Calculated properties

## Σ5 (310)[001] symmetric tilt grain boundary in rock-salt TiC
r2SCAN + Landauer transport results
remark: this method missed its lab check on pure metals' clean boundaries; may not be converged
resistance–area product (RA): 25.5 fΩ m²
mean electron reflectance: 88.9 %
Landauer conductance per unit area: 0.03492 ×10¹⁵ S/m²

## CCHCHCC(a) → CHCHC(a) + C2(a), Al3Sc(111), Al/Sc termination
r2SCAN+rVV10//rev-vdW-DF2 results
remark: the same calculation in rev-vdW-DF2 missed its lab check; the surface itself rearranges
transition-state energy relative to the adsorbed reactant: 1.05 eV

## N dopant at the O site of amorphous In-Zn-O with cation ratio In:Zn = 1:5, at an O site with original Zn–O bond lengths of 1.95, 1.96, 1.96 and 2.01 Å
r²SCAN results
remark: a learned potential made the glass; not checked against measurements, and a related check on crystals missed; a single hole may be bound too weakly; one site in one model
effective two-electron correlation energy (U_eff): 0.29 eV

## gaseous SbCl2Br
PBE0-D3(BJ) results
Sb-Cl bond distance, center to ligand: 2.336 Å
Sb-Br bond distance, center to ligand: 2.489 Å
partial charge on the central Sb from IAO population analysis: 1.01 e
q(Sb) of the central atom from Bader analysis: 1.53 e

## the gas-phase dissociation Al(SiH3)2 → Al(SiH3) + SiH3
B2GP-PLYP-D3(BJ)//ωB97X-D3(BJ) results
remark: not checked against measurements
bond dissociation energy at 0 K: 1.68 eV

## solid Zr(C7H7)2Cl2 (C7H7 has SMILES C=Cc1cc[cH-]c1), molecular solid crystallizing in C2/c, primitive cell containing 2 formula units
r2SCAN-D4//rev-vdW-DF2 results
remark: the same calculation in rev-vdW-DF2 missed its lab check on differences between like compounds; melting and decomposition are ignored; this method overstates metal-organics' vapor pressures, on average over tenfold
log10 vapour pressure (Pa) at 25 °C: -2.7
log10 vapour pressure (Pa) at 125 °C: 2.2
log10 vapour pressure (Pa) at 175 °C: 3.8
log10 vapour pressure (Pa) at 225 °C: 5.1
sublimation temperature at 1 Torr vapor pressure: 396 K

## amorphous In-Ga-Zn oxide (In:Ga:Zn = 1:2:1), Ga atom (with a share of the trapped electrons; neighbours O at 1.85, 1.88 and 1.95 Å; nearest metal In at 2.53 Å; 1.6 Å from the defect) at an O vacancy holding one H (charge -1; as H on metal; the missing O was bonded to 1 In, 2 Ga and 1 Zn; nearest metals Ga at 1.6 Å, In at 1.8 Å, Ga at 2.1 Å, Zn at 2.6 Å and Zn at 3.6 Å)
r²SCAN results
remark: a learned potential made the glass; metals trap two of the electrons, and in HSE06 such forms are almost never as stable as charge +1
Δns in the atomic sphere relative to the same atom without the defect: 0.10

## CH2NH/Ru(10-15)
optB88-vdW//rev-vdW-DF2 results
remark: the same calculation in rev-vdW-DF2 missed its lab check on binding energies
free energy of adsorption with harmonic vibrational contributions at 200 °C and 10 Pa: -0.98 eV
free energy of adsorption with harmonic vibrational contributions at 300 °C and 10 Pa: -0.72 eV
free energy of adsorption with harmonic vibrational contributions at 400 °C and 10 Pa: -0.46 eV

## methylated amorphous SiO2 with 2.8 Si-CH3/nm² and 1.4 OH/nm² (model of SiOCH), reaction O-H* + RuCp2 → O-Ru(C5H5)* + CpH (RuCp2 = bis(cyclopentadienyl)ruthenium) at a full inhibitor layer of acetic acid (bound by AcOH + OH* → C2H3O2* + H2O; 0.7 per nm²), lateral cell area: 1.45 nm²
r2SCAN+rVV10 results
remark: one patch of a glass that a learned potential made; the slab may have a lower form
reacting H-C distance at the transition state: 1.34 Å
reacting Ru-O distance at the transition state: 2.12 Å
reacting O-H distance at the transition state: 1.27 Å
rTS(Ru–C), shortest of 5 reacting contacts: 2.17 Å
TS Ru–C distance (reacting, longest of 5): 3.08 Å

## Si dangling bond (backed by one Ge, one O and one Si) near the interface of HfO2/SiO2 on Si0.5Ge0.5(001) strained to Si, 0.6 Å from interface 1 into the Si0.5Ge0.5, whose upper (001) face abuts SiO2
HSE06 results
remark: one site in one model
total spin magnetization in charge state 0: 1 μB
d_min of the Si atom (bond to O, q = 0): 1.661 Å
atomic charge of Si in the intrinsic atomic orbital basis, charge state 0: 0.54 e
Hirshfeld spin on the main spin-bearing atom, Si, q = 0: 0.55 μB

## CsCl-type LiPb, grain-boundary-free, perfectly rough surfaces (p = 0), orientationally averaged
PBEsol + a Boltzmann size-effect model results
remark: not checked against measurements; its bulk resistivity comes from a calculation that missed its lab check; the phonons aren't converged; the lattice has imaginary phonons at 295 K in one or more functionals
ρ(295 K) of a square wire, w = h = 5 nm: 30.6 uOhm cm
ρ(295 K) of a square wire, w = h = 10 nm: 21.2 uOhm cm
ρ(295 K) of a square wire, w = h = 20 nm: 16.6 uOhm cm
ρ(295 K) of a square wire, w = h = 50 nm: 14.1 uOhm cm

## SiClF3 adsorbed on Si-terminated TaSi2(10-12)
detailed balance with unit sticking on optB88-vdW//rev-vdW-DF2 results
remark: the same calculation in rev-vdW-DF2 missed its lab check on binding energies
common logarithm of the desorption rate coefficient k_des in s⁻¹ at 200 °C: 12.3
common logarithm of the desorption rate coefficient k_des in s⁻¹ at 300 °C: 12.8
common logarithm of the desorption rate coefficient k_des in s⁻¹ at 400 °C: 13.1

## A-type lanthanum oxide, zirconium substitutional on lanthanum (ZrLa), ground-state configuration in each charge state
DD-r2SCAN results
remark: not checked against measurements
relaxation volume of the defect with charge +1, electron chemical potential at the VBM: -9.5 Å3
relaxation volume of the defect with charge +1, electron chemical potential at the CBM: -9.0 Å3
dΔE_f/dε for (001) in-plane biaxial strain (positive in tension), q = +1, εF = 0 at the VBM: 127 meV/%
strain derivative of the defect formation energy for uniaxial stress along [100] (tensile strain positive), charge state +1, EF at the VBM, minimum over defect orientations: 4 meV/%
max. dE_f/dε over orientations (uniaxial stress ∥ [100], tensile ε > 0, q = +1, EF = E_VBM): 65 meV/%

## one K interstitial in FSG (SiOF) with 7% F, q = +1, mean over supercells
RPA on r2SCAN's orbitals results
remark: not checked against measurements; the glass is a bond-switching model; from 1 of 3 cells
Em − Em(r2SCAN) for migration 10 Å from the lowest site: -0.03 eV

## a-Al2O3 with an OH site density of 7.2 sites/nm², reaction O-H* + SiPh(OMe)3 → O-SiPh(OMe)2* + MeOH (SiPh(OMe)3 = trimethoxy(phenyl)silane), 2.22 nm² supercell, gas pressure 10 Pa
transition-state theory on HSE06-D3(BJ)//r2SCAN+rVV10 results
remark: not checked against measurements; one patch of a glass that a learned potential made; the slab has a lower form; with estimated vibrations
Arrhenius activation energy for product desorption into the gas phase at 250 °C: 0.68 eV
log10 of the desorption rate constant of the gaseous product in s⁻¹ at 250 °C: 10.0

## NO* dissociation to N* and O* on the Co/Si-terminated CoSi2(110) surface
optB88-vdW//rev-vdW-DF2 results
remark: the same calculation in rev-vdW-DF2 missed its lab check
transition-state energy relative to the adsorbed reactant: 0.07 eV